Calculations on Pd3CaGe (#74) with r2SCAN meta-GGA yield a ΔH_f of -0.62 eV/atom.